Simulation summary

Formula; Symmetry; Case; Method; Remark; Result; measured
BaIr3O6; Cmcm; (001) surface; r2SCAN meta-GGA; on (001), nearest to Ba and O; energy of H2's fragments side by side in r2SCAN 0.55 eV; -
Zr₃₀BeIn₄CBi₁₈; P31m, no. 157; (10-11) face; r2SCAN meta-GGA; -; surface energy 1.17 J/m²; -
NaCuIn₂S₄; I-42m, no. 121; -; r2SCAN+rVV10; -; "density 3.96 g/cm³; energy above competing phases 71 meV/atom; cohesive energy 3.66 eV/atom"; -
Mg₃WN₄; Pm, no. 6; (010) face; r2SCAN+rVV10; a learned potential puts a cut that couldn't be used 0.30 J/m² lower; "semilocal ionisation energy 5.65 eV; semilocal electron affinity 2.10 eV"; -
SrRu₂P₂; I4/mmm, no. 139; -; r2SCAN meta-GGA; -; volume 18.4 Å³ per atom; -
β-InSe; -; Hᵢ; the study of a defect (r2SCAN+rVV10, against HSE06's band edges); -; defect's formation energy in mid-gap, under the growth that favours it 1.78 eV; -
ordered MgGe₀.₅Si₀.₅N₂; Pc, no. 7; -; r2SCAN+rVV10; -; energy of formation -1.10 eV per atom; -
Sr₆Nb₂O₁₁; P1, no. 1; -; r2SCAN+rVV10; -; bulk modulus 102 GPa; -
RaSnO₃; P6₃/mmc, no. 194; -; r2SCAN meta-GGA; -; "density 8.58 g/cm³; energy above competing phases -29 meV/atom; cohesive energy 5.01 eV/atom"; -
MnGa₃Nb₁₁WO₃₆; P1, no. 1; (110) face; r2SCAN meta-GGA; may be polar; surface energy 0.73 J/m²; -
SiTe₂; I-42d, no. 122; -; r2SCAN meta-GGA; -; "density 2.28 g/cm³; energy above competing phases 36 meV/atom; cohesive energy 3.13 eV/atom"; SiTe2 (CdI2 type, P-3m1): density = 4.39 g/cm³ (pycnometry)
MnP-type NiSi; Pnma; (001) surface, no spin; GGA-PBEsol; -; surface energy 2.03 J/m²; -
PaTc3B2; P6/mmm; (10-10) surface; r2SCAN meta-GGA; -; surface energy 2.20 J/m²; -
RaIrGa₄; Pmma, no. 51; -; r2SCAN meta-GGA; -; "shear modulus 30 GPa; Young's modulus 78 GPa"; -
Sc₃HfN₃; Pm-3m, no. 221; -; r2SCAN meta-GGA; -; "density 6.45 g/cm³; energy above competing phases 108 meV/atom; cohesive energy 6.46 eV/atom; states at Fermi level 0.40 per eV per atom"; -
Ni₂Sb; P-3m1, no. 164; -; r2SCAN meta-GGA; -; net moment 0.00 μB per atom; -